Simulation summary

compound  symmetry  system  functional  remark  result
CoCuSb₂Zn₂(112)  I4̄2d, no. 122  -  DFT-r2SCAN  on the Zn side of (112), nearest to Co  barrier to splitting gaseous H2 in r2SCAN 0.09 eV; transition-state energy for splitting H2 in r2SCAN 0.09 eV
BF₄In(201)  Pnma, no. 62  -  r²SCAN+rVV10  -  surface energy 0.21 J/m²
AgF₈KY₂  P2₁/m, no. 11  -  DFT-r2SCAN  -  magnetic moment 0.00 μB per atom
Ir₃Pb₇  Im3̄m, no. 229  treated as non-magnetic  DFT-r2SCAN  -  formation energy 0.08 eV per atom
AlCuH₂O₃  P2₁, no. 4  -  DFT-HSE06  -  theoretical least direct gap 4.52 eV
FeIrRbSc₄Te₂  P4/mmm, no. 123  -  DFT-r2SCAN  -  magnetic moment 0.12 μB per atom
Ca3NiP2  Pnma  -  DFT-r2SCAN  -  density 3.11 g/cm³; energy above competing phases 34 meV/atom; cohesive energy 4.02 eV/atom; states at Fermi level 0.12 per eV per atom
Ge₄ScTa  Amm2, no. 38  -  DFT-r2SCAN  -  formation energy -0.33 eV per atom